Calculated properties

formula  system  functional  remark  result
CH3CNCH adsorbed at the Ni-terminated (100) face of δ-Ni2Si, with axes b < a < c  -  rev-vdW-DF2  -  nearest-neighbour C_ads–Ni_surf distance 1.87 Å; largest C-H bond length inside the adsorbate 1.11 Å; adsorbate C–N bond length 1.29 Å; length of the C–C bond in the adsorbed state 1.51 Å
β-Si3N4  defect pair of substitutional P on the Si site and a N vacancy, charge -1, spin 1/2, on the N site with 3 Si at a mean 1.74 Å, about C1 symmetry, nucleus: Si with 4 N at 1.73 to 1.74 Å, 5.03 Å from the atom with the most spin  DD-PBE0 on HSE06 geometries  this charge is never the stable one  integrated spin magnetization in the atom's Voronoi volume 0.014 electrons